DFT-r2SCAN run on HfCo3 in No. 221, (111)-oriented surface (remark: on (111), N next to Hf, H to Co) finished: r2SCAN dissociative adsorption energy of NH3 (adjacent fragments) = -1.63 eV
DFT-r2SCAN run on Ni3Cu4Zn in C2/m, (31-1) surface (remark: on (31−1), N next to Ni, H to Cu and Ni) finished: r2SCAN dissociative adsorption energy of NH3 (adjacent fragments) = -0.80 eV
DFT-r2SCAN run on ZrV2N in No. 129, (001)-oriented surface (remark: on (001), N next to Zr, H to N) finished: r2SCAN dissociative adsorption energy of NH3 (adjacent fragments) = 0.12 eV
DFT-r2SCAN run on ScCoAl in No. 38, (100)-oriented surface (remark: on the Sc side of (100), N next to Al and Sc, H to Sc) finished: r2SCAN dissociative adsorption energy of NH3 (adjacent fragments) = -1.56 eV
DFT-r2SCAN run on Hf2MoTl in No. 225, (110)-oriented surface (remark: on (110), next to Hf and Mo) finished: r2SCAN dissociative adsorption energy of NH3 (adjacent fragments) = -2.74 eV
DFT-r2SCAN run on Y4ZrN5 in No. 87, (001)-oriented surface (remark: on (001), N next to Y, H to N) finished: r2SCAN dissociative adsorption energy of NH3 (adjacent fragments) = -0.83 eV
DFT-r2SCAN run on ZrMoSi in No. 62, (210)-oriented surface (remark: on (210), next to Mo and Zr) finished: r2SCAN dissociative adsorption energy of NH3 (adjacent fragments) = -2.16 eV
DFT-r2SCAN run on ZrIn3 in No. 139, (114)-oriented surface (remark: on (114), N next to Zr, H to In and Zr) finished: r2SCAN dissociative adsorption energy of NH3 (adjacent fragments) = -0.81 eV
DFT-r2SCAN run on Hf4NbN4 in No. 87, (310)-oriented surface (remark: on (310), next to Hf and Nb) finished: r2SCAN dissociative adsorption energy of NH3 (adjacent fragments) = -1.64 eV
DFT-r2SCAN run on BaAuZn2Ge in No. 107, (103)-oriented surface (remark: on the second side of (103), N next to Ba, H to Ge) finished: r2SCAN dissociative adsorption energy of NH3 (adjacent fragments) = 0.01 eV
DFT-r2SCAN run on Fe2Co13 in P-1, (-113) surface (remark: on (−113), nearest to Co and Fe) finished: r2SCAN dissociative adsorption energy of NH3 (adjacent fragments) = -1.07 eV
DFT-r2SCAN run on Nb4O5 in No. 65, (010)-oriented surface (remark: on (010), N next to Nb, H to O) finished: r2SCAN dissociative adsorption energy of NH3 (adjacent fragments) = 0.55 eV
DFT-r2SCAN run on LaAu3 in No. 194, (10-10)-oriented surface (remark: on (10−10), next to Au and La) finished: r2SCAN dissociative adsorption energy of NH3 (adjacent fragments) = -0.07 eV
DFT-r2SCAN run on Nb4BeC2 in No. 63, (130)-oriented surface (remark: on (130), N next to Nb, H to Be and Nb) finished: r2SCAN dissociative adsorption energy of NH3 (adjacent fragments) = -2.54 eV
DFT-r2SCAN run on Eu2Zn2As3 in No. 12, (10-1)-oriented surface (remark: on (10−1), N next to Eu, H to As) finished: r2SCAN dissociative adsorption energy of NH3 (adjacent fragments) = 0.34 eV
DFT-r2SCAN run on antiperovskite Gd3AlC, (100)-oriented surface (remark: on the Gd2C side of (100), N next to Gd, H to C) finished: r2SCAN dissociative adsorption energy of NH3 (adjacent fragments) = -1.72 eV
DFT-r2SCAN run on La6P5 in No. 12, (131)-oriented surface (remark: on (131), next to La) finished: r2SCAN dissociative adsorption energy of NH3 (adjacent fragments) = -1.38 eV
DFT-r2SCAN run on EuZn2Sb2 in No. 164, (0001)-oriented surface (remark: on (0001), N next to Sb and Zn, H to Zn) finished: r2SCAN dissociative adsorption energy of NH3 (adjacent fragments) = 1.32 eV
DFT-r2SCAN run on Ba2MgSn6 in No. 164, (10-10)-oriented surface (remark: on (10−10), next to Ba and Sn) finished: r2SCAN dissociative adsorption energy of NH3 (adjacent fragments) = 0.18 eV